We ran RPBE on the Σ5 (310)[001] symmetric tilt grain boundary in β-Sn (remark: the same calculation in r2SCAN missed its lab check; a lower structure may exist; may depend on the cell's size; the boundary is a wide layer) and found that its grain boundary energy is 0.192 J/m².

When the Σ11 (441)/(-2-25)[1-10] asymmetric tilt grain boundary in bcc Ta is calculated with RPBE (remark: the same calculation in r2SCAN missed its lab check; may depend on the cell's size), the grain boundary energy is 1.356 J/m².

When an asymmetric 22° grain boundary in hexagonal close-packed ruthenium with boundary planes (10 -9 -1 7)/(5 -11 6 7) is calculated with r²SCAN (remark: not checked against measurements), the grain boundary energy is 2.03 J/m².

We ran GGA-PBEsol on the Σ3 (112)[1-10] symmetric tilt grain boundary in fluorite NiSi2 (remark: not checked against measurements) and found that its grain boundary energy is 0.587 J/m².

When the Σ99 (771)[1-10] symmetric tilt grain boundary in rock-salt TiN is calculated with r²SCAN (remark: not checked against measurements; a lower structure may exist), the grain boundary energy is 1.861 J/m² and the excess volume per area is 0.35 Å.

When the (433) twin boundary of C11b-WSi2 is calculated with RPBE (remark: not checked against measurements), the grain boundary energy is 1.616 J/m².

We ran r²SCAN on the Σ5 (001) twist grain boundary in diamond-cubic Ge (remark: not checked against measurements) and found that its grain boundary energy is 0.716 J/m² and its excess volume per area is 0.38 Å.

We ran RPBE on the Σ31 (651)[-111] symmetric tilt grain boundary in CsCl-type RuAl (remark: not checked against measurements) and found that its grain boundary energy is 1.399 J/m².

We ran RPBE on the (30-32)[1-210] symmetric tilt grain boundary in hcp Zr (remark: the same calculation in r2SCAN missed its lab check; a lower structure may exist; may depend on the cell's size) and found that its grain boundary energy is 0.502 J/m².

We ran r²SCAN on the Σ51 (1 1 10)[1-10] symmetric tilt grain boundary in bcc W (remark: this method missed its lab check) and found that its grain boundary energy is 2.299 J/m² and its excess volume per area is 0.22 Å.

We ran RPBE on the Σ21(541)[-111] STGB in fcc Au (remark: the same calculation in r2SCAN missed its lab check; may depend on the cell's size) and found that its grain boundary energy is 0.315 J/m².

We ran GGA-PBEsol on the twin boundary on (31-41) in hcp Ti (remark: the same calculation in r2SCAN missed its lab check; may depend on the cell's size; the boundary is a wide layer) and found that its grain boundary energy is 0.554 J/m².